{"compound": "MgCdS2", "space_group": "R3m", "method": "r2SCAN", "static dielectric constant": 7}